crystal & space group & case & functional & result \\
\hline
tetragonal K$_{2}$HgO$_{2}$ & I4/mmm & - & the study of doping limits (r2SCAN, against HSE06's band edges) & n-type Fermi-level limit below E$_{C}$ -0.56 eV \\
Mg2CdSeS2 & Cmc21 & Na on Mg's site & the study of a defect in HSE06 (with r2SCAN+rVV10's lattice and size correction) & donor level below the CBM (HSE06) 2.75 eV; acceptor transition level of the defect above the valence band maximum (HSE06) 0.69 eV; HSE06 depth of the defect's deepest level from the nearer band edge 0.69 eV \\
cubic CdMnCr$_{4}$S$_{8}$ & F$\bar{4}$3m & - & r2SCAN & ρ$_{calc}$ 3.97 g/cm³; signed distance to the hull of all other phases (positive above) 3 meV per atom; cohesive energy E$_{c}$ 4.05 eV atom⁻¹ \\
orthorhombic Sc$_{2}$TiPt$_{3}$ & Immm & - & r2SCAN & ρ$_{calc}$ 11.40 g/cm³; signed distance to the hull of all other phases (positive above) -10 meV per atom; cohesive energy E$_{c}$ 6.19 eV atom⁻¹; DOS at the Fermi level 0.46 per eV per atom \\
orthorhombic FeCo$_{5}$ & Cmmm & - & r2SCAN & elongation of the equilibrium morphology 1.08; flatness of the Wulff polyhedron 1; surface area fraction of the dominant form on the equilibrium crystal shape 36 %; surface energy weighted by Wulff facet area fractions 2.61 J/m2; energy of formation for a particle 5 nanometres in size 0.210 eV atom⁻¹; Wulff crystal sphericity 0.96 \\
TlCaI3 & Cmcm & - & HSE06 & computed direct band gap 4.30 eV \\
monoclinic AgAu$_{4}$Sn & C2 & - & r2SCAN & bulk elastic modulus 121 GPa \\
rhombohedral SiTe (silicon monotelluride) & R3m & - & optB86b-vdW & total magnetic moment per atom 0.0 μ_B/atom \\
TiMoPd6 & Pmm2 & - & r2SCAN & bulk elastic modulus 210 GPa \\
Os2B3 & P63/mmc & (20-21) surface & r2SCAN & surface energy 2.9 J/m2 \\
tetragonal TlLaMo$_{2}$O$_{8}$ & I$\bar{4}$ & - & HSE06 & computed bandgap 3.3 eV \\
orthorhombic BaAl$_{2}$Te$_{2}$Se$_{2}$ & Cccm & - & r2SCAN & ρ$_{calc}$ 4.34 g/cm³; signed distance to the hull of all other phases (positive above) 24 meV per atom; cohesive energy E$_{c}$ 3.97 eV atom⁻¹ \\
hexagonal BaPd$_{3}$In$_{2}$ & P6/mmm & - & r2SCAN & computed bandgap 0.0 eV \\
CuGe12Si16P3 & P1 & carriers: electrons & HSE06 with spin-orbit coupling where it matters, over all directions & electron band mass 0.34 m0 \\
monoclinic Gd$_{2}$W$_{2}$O$_{9}$ & P2$_{1}$/c & - & r2SCAN+U & atomic volume 12 Å3/atom \\
Zn4Si2O7(OH)2·H2O & Imm2 & - & r2SCAN+rVV10 & computed bandgap 3.8 eV \\